Calculated properties

Co adatom defect in free-standing monolayer WSe2 (2H phase) by rev-vdW-DF2 -> favoured charge state q for E_F in the middle of the gap 0.00 e
S-site C in free-standing 2H-MoS2 single layer by HSE -> favoured charge state q for E_F in the middle of the gap 0.00 e, highest stable charge state 0.00 e, lowest stable charge state -1 e
W_B defect in a freestanding h-BN monolayer by r2SCAN+rVV10 -> favoured charge state q for E_F in the middle of the gap 0.00 e
complex of Mo-site vanadium and a neighboring hydrogen adatom in freestanding single-layer 2H-MoSe2 by dielectric-dependent range-separated hybrid r2SCAN -> favoured charge state q for E_F in the middle of the gap 0.00 e, highest stable charge state 1 e, lowest stable charge state -1 e